Computed values

r2SCAN+D3(BJ) run on BiSbTe3 (R3m), 2D sheet, 1 monolayer (remark: doubtful: it includes the strain energy of another functional's geometry) finished: E_f = -0.13 eV/atom
PET-MAD-S 1.6 (machine-learned potential) run on CaCd3Ge (P4/nmm) finished: shear modulus (VRH average) = 15.39 GPa, modulus of elasticity (Hill average) = 41.79 GPa, elastic stiffness coefficient c11 = 67.21 GPa, elastic stiffness coefficient c12 = 37.22 GPa, elastic stiffness coefficient c13 = 36.43 GPa, elastic stiffness coefficient c33 = 89.52 GPa